First-principles data

compound; symmetry; system; theory; remark; result; measured
CCuF3O3S; R-3, #148; -; r²SCAN+D3(BJ); -; "harmonic mean of the directional hole effective masses 5.457 m0; maximum zone-centre vibrational frequency of the computational cell 1185 cm⁻¹"; -
Lu4N3; I4/mmm, #139; -; r²SCAN+SOC; -; E_form -1.70 eV per atom; -
Ta2NbIr; P4/mmm; -; PET-OMat-S (machine-learned potential); -; "arithmetic mean of the Voigt and Reuss shear moduli 75.75 GPa; polycrystalline Young's modulus (Hill) 204.1 GPa; stiffness matrix element C11 317.0 GPa; stiffness matrix element C12 173.9 GPa; stiffness matrix element C13 179.2 GPa; stiffness matrix element C33 302.3 GPa"; -
PdAgSn4; P4/mmm; -; MACE-MPA-0 (machine-learned potential); without LO-TO splitting; highest phonon wavenumber at q = 0 (without LO–TO splitting) 131 cm⁻¹; -
2H-barium nickel trioxide; P63/mmc, #194; +0.75% biaxial strain in the (10-10) plane; PBEsol; -; calculated minimum vertical band gap 1.155 eV; -
AlNi3Pt4; I4/mmm, #139; -; LAK; -; "DOS within ~0.4 eV of EF 0.678 states/eV per atom; spin polarization around the Fermi energy -57.36 %; largest local spin magnetic moment μ_spin 1.064 Bohr magnetons"; -
NiRh5; P4/mmm, #123; -; PBEsol; -; "lattice constant a 2.663 Å; length of lattice vector c 11.01 Å; calculated density 12.19 g cm⁻³; mean NN distance 2.607 Å"; -
ordered Mg0.5Zn0.5PbAs2; I-4, #82; +1.2% uniaxial strain along [100]; PBEsol; without LO-TO splitting; highest phonon wavenumber at q = 0 (without LO–TO splitting) 296 cm⁻¹; -
YAlO3; P3m1; -; DD-r²SCANH; -; calculated minimum vertical band gap 5.886 eV; -
BeS2Se2Zn3; R3m, #160; -; r2SCAN; -; "lattice constant a 3.821 Å; length of lattice vector c 37.49 Å; calculated density 4.489 g cm⁻³; mean NN distance 2.286 Å"; -
ordered Cd0.5Zn1.5SnO4; R-3m, #166; -; BLYP; -; calculated bandgap energy 0.48 eV; -
CHf3O2; I4/mmm, #139; on the lattice of Hf3CN2; r2SCAN; -; "mean NN distance 2.213 Å; average nearest-neighbor distance at the 6-coordinate O site 2.316 Å"; -
GeMnRhTi; F-43m, #216; -; PBEsol; -; "Poisson's ratio (Hill) 0.296; polycrystalline longitudinal elastic wave velocity vl 6.437 km/s; polycrystalline transverse sound velocity 3.468 km/s; ΘD (elastic) 491.3 K"; -
AcRb2Se4Y; P2/m, #10; -; r2SCAN; -; E_form -2.05 eV per atom; -
defect chalcopyrite Al2CdTe4; -; -; LAK; -; cell volume per atom 34.7 Å3/atom; -
HI2K; C2/c, #15; -; TASK; doubtful; CBM effective mass 1.02 m0; -
SrMoO4 (strontium molybdate(VI)); C2/c, #15; -; PBEsol; doubtful: it relaxed to a cell whose proportions differ from the given one's by over 8%; "softest optical mode frequency at q = 0 (negative if unstable) 56.87 cm⁻¹; average ε∞ 3.865; isotropically averaged refractive index n(λ → ∞) 1.966"; SrMoO4 (scheelite, I41/a): refractive index 1.94 (single crystal)
BMgNi3; Pm-3m, #221; -; vdW-DF3-opt1; -; calculated bandgap energy 0.00 eV; -
BaGa2Te4; Cccm, #66; on the lattice of SrGa2Te4; PBEsol; -; softest optical mode frequency at q = 0 (negative if unstable) 21.54 cm⁻¹; -
La3NOS2; C2/m, #12; +0.75% shear strain between [100] and [010]; r2SCAN; -; "softest optical mode frequency at q = 0 (negative if unstable) 62.68 cm⁻¹; average ε∞ 5.587; isotropically averaged refractive index n(λ → ∞) 2.364"; -
As4O2SSe3; P1, #1; -; r²SCAN+D3(BJ); -; cell volume per atom 21.8 Å3/atom; -
Lu3N2; P-3m1, #164; on the lattice of Sc3N2; r²SCAN+SOC; -; DOS within ~0.2 eV of EF 0.250 states/eV per atom; -
SrAgSi3; Fmm2; -; r2SCAN; -; DOS within ~0.4 eV of EF 0.235 states/eV per atom; -
Ca3AlO4F; I4/mcm; -; HSE06; doubtful: it includes the strain energy of another functional's geometry; E_form -3.20 eV per atom; -
Al2As2GaP; P3m1, #156; -; HSE06; -; cell volume per atom 22.0 Å3/atom; -
CsZnSb; P63/mmc; -; SevenNet-0+D3(BJ) (machine-learned potential); -; "stiffness matrix element C44 6.44 GPa; Poisson's ratio (Hill) 0.300; polycrystalline longitudinal elastic wave velocity vl 2.440 km/s; polycrystalline transverse sound velocity 1.304 km/s; ΘD (elastic) 132.1 K"; -
ordered TiSb0.5P0.5; P63/mmc, #194; -; r2SCAN; -; "calculated density 5.725 g cm⁻³; mean NN distance 2.544 Å; lattice constant a 3.640 Å; length of lattice vector c 12.56 Å; average nearest-neighbor distance at the 3-coordinate Ti site 2.453 Å"; -
CaGaZr; P4/nmm, #129; -; r2SCAN; -; E_form -0.36 eV per atom; -
S4Se2Sn2Zr; P3m1, #156; -1.5% uniaxial strain along [11-20]; HSE06+D3(BJ); without LO-TO splitting; highest phonon wavenumber at q = 0 (without LO–TO splitting) 370 cm⁻¹; -
Bi2OS2; C2/m; -; r²SCAN+D3(BJ); -; cell volume per atom 23.3 Å3/atom; -
GeS2; Fdd2; +0.8% uniaxial strain along [010]; PET-OMAD-S (machine-learned potential); -; "elastic strain energy 0.246 meV/atom; uniaxial stress (+ tensile, − compressive) 0.365 GPa"; -
AlFO4Sr3; I4/mcm, #140; -; r²SCAN+D3(BJ)-ATM; -; cell volume per atom 14.0 Å3/atom; -